Computed values

PBEsol+D3(BJ) gives an iodine-on-sulfur substitution in orthorhombic BiCuSCl₂ (Cmcm, no. 63) (on 1 of 6 sublattice sites) (remark: doubtful: it includes the strain energy of another functional's geometry) a ΔE_sub of 0.98 eV. SevenNet-l3i5 (machine-learned potential) gives a cadmium-on-silver substitution in cubic AgAuTa₆ (Pm-3, no. 200) (on 1 of 4 sublattice sites) a ΔE_sub of -0.24 eV. revPBE gives a phosphorus-on-sulfur substitution (site 4 of 4) in orthorhombic IrS₂ (Pnma, no. 62) (on 1 of 32 sublattice sites) (remark: doubtful: it includes the strain energy of another functional's geometry) a ΔE_sub of 0.61 eV. PBE+D3 predicts that In substituting for Cd in wurtzite CdS (P63mc) (1 in 18) (remark: doubtful: it includes the strain energy of another functional's geometry) has a ΔE_sub of 0.67 eV.